DFT results

rubidium calcium bromide (Rb2CaBr4) (space group C2/m), sulfur atom occupying a bromine lattice site (next to 2 Ca), 1/20 substitution
functional: DFT-HSE06
unit cell dimension a: 14.40 Å
cell parameter along the b axis: 4.393 Å
cell length c: 9.220 Å
mean distance between the dopant and its 2 nearest neighbours: 2.837 Å
relative variation of the volume per atom: 0.038 %